## α-aluminium oxide (R-3c), interstitial H next to Y substituting for Al, charge +1, atom: Y with 7 O at 2.04 to 3.06 Å, part of the defect
PBEsol ΔSCF on r2SCAN geometries results
remark: such values missed their lab check, which had only other elements
Y 3d XPS chemical shift vs. Y on the Al site (q = 0): 0.64 eV

## wurtzite AlN (P63mc), Si on Al's site next to Y on Al's site, charge -1, atom: Y with 5 N at 2.16 to 2.94 Å and 1 Si at 2.72 Å, part of the defect
HSE06 ΔSCF on r2SCAN geometries results
remark: such values missed their lab check, which had only other elements
Y 3d XPS chemical shift vs. Y on the Al site (q = 0): -1.31 eV